{"compound": "RbUCl6", "space_group": "R-3m", "method": "r2SCAN+U", "me* in the ab plane [m_0]": 8.3, "electron m* (∥ c) [m_0]": 3.8}
{"compound": "scandium carbodiimide", "space_group": "R-3c, No. 167", "method": "r²SCAN", "me* in the ab plane [m_0]": 4.9, "electron m* (∥ c) [m_0]": 1.0}
{"compound": "AuICl6", "space_group": "P-1", "method": "r2SCAN+rVV10", "effective electron mass at 12° to the [111] direction [m_0]": 0.79, "effective electron mass at 21° to the [1−11] direction [m_0]": 1.9, "effective electron mass at 20° to the [110] direction [m_0]": 6.2}
{"compound": "Cu6Hg3Sb4S12", "space_group": "R3", "method": "r²SCAN", "me* in the ab plane [m_0]": 0.13, "electron m* (∥ c) [m_0]": 0.14}